According to optB88-vdW//rev-vdW-DF2, the reaction MoO2(acac)2(g) + 4 HCHO(g) → Mo(s) + 2 C2H2(g) + 10 CO(g) + 9 H2(g) (acac: acetylacetonate) (remark: this method missed its lab check, putting depositions too far uphill) has a ZPE-uncorrected reaction energy (electronic energies only) of 16.49 eV, a thermodynamic driving force as ΔG of reaction at 200 °C, each gas at 1 bar of 3.47 eV, a thermodynamic driving force as ΔG of reaction at 300 °C, each gas at 1 bar of 1.24 eV and a thermodynamic driving force as ΔG of reaction at 400 °C, each gas at 1 bar of -1.01 eV.
At the LDA on PBEsol geometries level, Pd₂Si (amorphous) (prepared by the melt-quenching technique) (remark: a learned potential made the glass) shows an electronic density of states at the Fermi energy of 0.31 states/(eV atom) and an energy above the P-62m crystal of 0.155 eV/atom.
According to HSE06, Si-vacancy-assisted migration of Si-site Al in 4H-SiC (path: the lowest for long-range travel within one plane, charge -1) (remark: a rival form or path lies close; the pair may not be bound; not checked against measurements) has a migration volume ΔV_m = ∂E_m/∂P of 10.9 Å3.
According to PBEsol on rescaled r2SCAN geometries, P bound to the Al vacancy in tetragonal AlTi (No. 123) (phosphorus with 8 Ti and 4 Al in its coordination shell) (remark: not checked against measurements; run without spin, though r2SCAN would give the crystal moments) has an E_b of interstitial P to the vacancy (no ZPE, E_b > 0 for attraction) of 4.29 eV and a trapping energy of interstitial phosphorus at the vacancy (positive if trapping is favourable, including r2SCAN zero-point energy) of 4.33 eV.
According to rev-vdW-DF2, the reaction AlH(CH₃)₂F* + RuF₄* → Ru(CH₃)F₄* + AlH(CH₃)F* on the Al-terminated RuAl(100) surface (remark: the barrier may be too low, as DFT didn't follow the whole path) has an aluminum-carbon distance in the activated complex (bond being broken) of 2.29 Å, a d_TS(C-Ru), forming bond of 2.27 Å, an absolute value of the transition-state imaginary frequency, frozen slab of 249 cm⁻¹, a net Bader charge of the adsorbate at the transition state of -3.46 e and a ZPE difference between transition state and initial state of -0.01 eV.
According to RPBE, the coincidence interface of W(110) with N-terminated TiN(111) (matched at 14:13 surface cells, rotated by 0.8°, TiN strained by 0.8% and -2.2%) (remark: not checked against measurements; an idealized interface) has a work of separation for cohesive failure in the W, leaving its interfacial layer bonded to the other side of 5.84 J/m^2.
According to transition-state theory on rev-vdW-DF2//r2SCAN+rVV10, the reaction Ge2H6(g) → GeH3* + GeH3* (dissociative adsorption; the two halves go to facing atoms of two dimer rows) at whichever two nearby dimer atoms give the lowest path (bare Ge and bare Ge) on clean Ge(001)-2×1, strained by −1.5% in its plane (2.48 nm² cell) (remark: r2SCAN+rVV10 missed its lab check on barriers; a lower path may exist) has a log10 of the number of barrier crossings per second per free site from the gas at 1 Torr, 300 °C of -0.3, a log10 of the number of barrier crossings per second per free site from the gas at 1 Torr, 400 °C of 0.0, a log10 of the number of barrier crossings per second per free site from the gas at 1 Torr, 500 °C of 0.2, a log10 of the rate constant in s⁻¹ from the adsorbed state at 300 °C of 6.6, a log10 of the rate constant in s⁻¹ from the adsorbed state at 400 °C of 7.4 and a log10 of the rate constant in s⁻¹ from the adsorbed state at 500 °C of 8.0.
According to ωB97M-V//ωB97X-D3(BJ), the gas-phase dissociation TeCl(NMe2)⁺ → Te(NMe2) + Cl⁺ (remark: not checked against measurements) has a fragmentation energy at 0 K of 7.85 eV.
At the LAK level, FeSi-type ReSi (r2SCAN-relaxed structure) shows a ρλ at constant λ of 13.1 ×10⁻¹⁶ Ω m².
According to RPBE, Sn at a substitutional site in Al (remark: the same calculation in PBEsol missed its lab check) has an isotropic elastic dipole (positive for lattice expansion) of 5.9 eV.
According to r2SCAN ΔSCF, an In atom (with a share of the trapped electrons; neighbours O at 2.08, 2.11 and 2.21 Å; nearest metal Ga at 2.74 Å; 1.24 Å from the defect) at an O vacancy (charge 0; the missing O was bonded to 1 In, 2 Ga and 1 Zn; nearest metals In at 1.2 Å, Ga at 1.7 Å, Ga at 2.3 Å, Zn at 2.6 Å and In at 3.6 Å) in InGaZnO₄ (amorphous, quench rate = 270 K/ps) (remark: not checked against measurements; a learned potential made the glass) has an In 3d XPS binding energy shift vs. the mean over In atoms in the defect-free film of -0.18 eV.
According to PBE0-D3(BJ)//ωB97X-D3(BJ), the gas-phase ion-pair formation e⁻ + BH2(tBu) → BH(tBu)⁺ (rearranged) + H⁻ + e⁻ (remark: not checked against measurements) has a minimum energy thermochemically required for the reaction at 0 K of 9.47 eV.
At the LC-ωPBE-D3(BJ)/SMD//B3LYP-D4 with no outer waters level, the conversion of [Zr(OH)₄(H₂O)₂] to [Zr(NH₃)(OH)₄(H₂O)] in water with uptake of NH₃ and release of H₂O (remark: not checked against measurements, and ωB97M-V/SMD's mean absolute error on binding constants is 8.1 log units) shows a log K at 25 °C of 3.2.
According to LAK on r2SCAN geometries, an H atom (neighbours Zn at 1.67 Å (which has 3 O), In at 1.96 Å (5 O); nearest O at 2.43 and 2.52 Å) at interstitial H (charge -1; as H on metal; nearest metals Zn at 1.7 Å, In at 2.0 Å, Ga at 2.7 Å, In at 3.2 Å and In at 3.3 Å) in amorphous mixed oxide of indium, gallium and zinc in the atomic proportions 2:1:1 (remark: such values missed their lab check, which had only other elements; a learned potential made the glass; usually not the lowest form at this charge) has a ²H quadrupole coupling constant C_Q of 0.042 MHz and a η_Q of 0.69.
According to r²SCAN, Sn on B's site in cubic BAs (F-43m) (charge +1) (remark: such values missed their lab check) has an initial-state As 3d core-level binding-energy shift relative to the perfect crystal, averaged over 4 atoms 2.4 Å from the defect center of 0.53 eV.
According to r²SCAN, a F-for-O substitution in α-TeO₂ (No. 92) has a fluorine Bader net charge at a total defect charge of +1 of -0.74 e and a fluorine Bader net charge at a total defect charge of -1 of -0.79 e.
According to harmonic transition-state theory on RPBE//rev-vdW-DF2, the dissociation of adsorbed CH₃CH(CH₃)OH into adsorbed CH₃CH(CH₂)OH and H on Cu(111) (remark: the reactant is unbound in this method, so this means little) has a log10 k_f(200 °C) in s⁻¹ of -5.1, a log10 k_f(300 °C) in s⁻¹ of -2.1 and a log10 k_f(400 °C) in s⁻¹ of 0.0.
At the HISS + one-dimensional multiphonon theory with HSE06 coupling level, Cu on Si's site in diamond cubic Si (Fd-3m) (net spin 1 μB at charge 0 and 0 μB at charge -1) (remark: the spin is unsure; a lower electronic state was found; a real capture probably passes through an excited state; from an extrapolated curve; such values missed their lab check badly, and real capture can be far faster) shows a direct NMP electron capture cross section, 300 K, charge state 0 of 4.2e-16 cm².
At the harmonic transition-state theory on rev-vdW-DF2 level, the surface reaction AlCl₃* + CuI* ⟶ AlCl₃I* + Cu* on the Al-terminated (001) slab of θ-phase CuAl₂ (remark: this method missed its lab check on barriers; the surface itself rearranges) shows a 300 °C reverse rate constant per site at unit coverages, log10(k/s⁻¹) of 9.1.
At the r2SCAN+rVV10 level, an unsupported 6-cation-layer HfO₂ (001) slab cleaved from the tetragonal P42/nmc phase (indexed in a 3.6 × 3.6 × 5.2 Å basis, double-sided H₂O adsorption, 3 per side per 25 Å² cell) (remark: not checked against measurements; the film left that phase as it relaxed, and what it became depends on the search; some molecules are loosely bound and turn easily; sensitive to the arrangement of H) shows a ⟨q_Bader⟩ of cations in cation layer 1 (numbered from the higher-E_vac side) of 2.67 e, a ⟨q_Bader⟩ of cations in cation layer 2 (numbered from the higher-E_vac side) of 2.65 e, a ⟨q_Bader⟩ of cations in cation layer 3 (numbered from the higher-E_vac side) of 2.65 e, a ⟨q_Bader⟩ of cations in cation layer 4 (numbered from the higher-E_vac side) of 2.65 e, a ⟨q_Bader⟩ of cations in cation layer 5 (numbered from the higher-E_vac side) of 2.65 e and a ⟨q_Bader⟩ of cations in cation layer 6 (numbered from the higher-E_vac side) of 2.67 e.
According to r²SCAN, amorphous Mo36Si18N46 (without spin, neighbours within 0.45 Å of the summed covalent radii) (remark: a learned potential made the glass) has a mean bond length between neighboring molybdenum atoms of 2.93 Å, an average Mo-N interatomic distance between neighbors of 2.16 Å, an average Mo-Si interatomic distance between neighbors of 2.80 Å, an average N-Si interatomic distance between neighbors of 1.76 Å and a mean bond length between neighboring silicon atoms of 2.61 Å.
At the ωB97M-V/SMD//B3LYP-D4 with 12 explicit outer waters level, the aqueous half-reaction [Cu(C2H4NO2)(H2O)4]⁺ + e⁻ ⇌ [Cu(C2H4NO2)(H2O)] + 3 H2O (ligand, in any protonation state: glycinate) (remark: the method's mean absolute error on like measurements is 0.19 V) shows a standard reduction potential E° versus the standard hydrogen electrode of -0.09 V.
According to DD-PBE0, Cl-doped amorphous In-Zn-O (one Cl_O, In:Zn = 1:5) (at the oxygen position bound to zinc at 1.96, 1.98 and 2.00 Å and to indium at 2.23 Å before defect formation) (remark: a learned potential made the glass; not checked against measurements; one site in one model; includes a lasting rearrangement of the glass) has a (-/+) thermodynamic transition level below the conduction band edge of -1.28 eV.
According to r2SCAN on r2SCAN+rVV10 geometries, reacted H2O2 (split into 2 × OH (on Ta)) on bare cubic TaN(100), distorted (coverage 0.65 per nm²) (remark: the thin slab distorts; the surface is metastable, as it has a lower form; other products may be lower) has a work function of the adsorbate-covered surface of 3.52 eV.
At the r2SCAN+rVV10 level, the reaction HfCp(NMe2)3 → Hf(C5H5)(NMe2)2* + NMe2* (with further changes of bonds; HfCp(NMe2)3 = (cyclopentadienyl)tris(dimethylamido)hafnium) on Cu2O(100) with 5.6 bridging OH per nm² (a model of copper's native oxide) (1.43 nm² cell) shows a Hf–O separation at the saddle point for the bond that forms of 2.08 Å, a N–Cu separation at the saddle point for the bond that forms of 1.90 Å, a Hf–N separation at the saddle point for the bond that breaks of 2.95 Å and a lower limit of the transition-state imaginary frequency of 50 cm⁻¹.
At the DD-PBE0 on r2SCAN geometries level, lead interstitial in hydrogenated SiCN glass, 39 at.% hydrogen (mean of per-cell minimum-energy sites) (remark: not checked against measurements; the glass is a bond-switching model) shows a (0/2+) thermodynamic transition level above the valence band edge of 2.09 eV.
At the RPBE-D3//r2SCAN+rVV10 level, SiMe3(OMe) adsorbed on amorphous SiO2 with 4.1 OH per nm² (adsorbed without dissociation, 0.69/nm²) (remark: the same calculation in r2SCAN+rVV10 missed its lab check; one small patch, and a learned potential made the glass; the surface is metastable, as it has a lower form) shows an adsorption energy, defined as E(adsorbate/surface) − E(surface) − E(free adsorbate) of -1.01 eV.
At the PBEsol level, anatase TiO₂ co-doped with 2 In and 2 Ta on Ti sites per 8 formula units (most stable ordering identified (P1̄), optimized at zero stress, undistorted anatase axes labeled so that a ≤ b) (remark: the same calculation in r2SCAN+rVV10 missed its lab check) shows a frequency of the soft mode polarized along a of 124 cm⁻¹, a soft-mode wavenumber along b of 46 cm⁻¹, a polar soft-mode frequency ω_SM along c of 263 cm⁻¹, a ratio of the soft-mode dielectric strength to the ionic permittivity along a of 0.12, a Δε_soft/ε_ion along b of 0.28 and a c-axis soft-mode contribution normalized to the c-axis ionic dielectric constant of 0.12.
According to DD-PBE0, a-In-Ga-Zn-O (In:Ga:Zn = 2:3:1) containing an H_i defect (averaged across sites) (remark: a learned potential made the glass; not checked against measurements) has an E_a,min (single proton hop to another O, q = +1) of 0.66 eV.
At the r2SCAN+rVV10 level, WCl5 adsorbed on a full inhibitor layer of butanethiol (bound by BuSH → C4H9* + S* + ½ H2; 2.7 per nm²) on bare (110) face of tungsten (1.48 nm² periodic slab model) (remark: it binds more strongly between the inhibitors; the adsorbed precursor is ionized, so this holds only at about one per cell) shows a shortest distance from the molecule's Cl to an inhibitor's H of 2.65 Å, a height of the precursor's W relative to the undisturbed layer's topmost non-H atom of 1.1 Å and a Bader net charge of the adsorbate of -0.73 e.
At the r2SCAN+rVV10 on r2SCAN geometries level, interstitial Cu in amorphous SiOCN containing 11% H (q = +1, midgap Fermi level, mean over the most stable site in each supercell) (remark: not checked against measurements; the glass is a bond-switching model) shows a solution energy with respect to elemental bulk Cu of 2.01 eV and an insertion energy relative to an isolated Cu atom of -2.12 eV.
According to harmonic transition-state theory on optB88-vdW//rev-vdW-DF2, the reaction CCHCO* → CHC* + CO* on Ir(111) (remark: the same calculation in rev-vdW-DF2 missed its lab check on barriers) has a log10 k_f(200 °C) in s⁻¹ of 7.1, a log10 k_f(300 °C) in s⁻¹ of 8.3, a log10 k_f(400 °C) in s⁻¹ of 9.1 and a 300 °C reverse rate constant per site at unit coverages, log10(k/s⁻¹) of 3.1.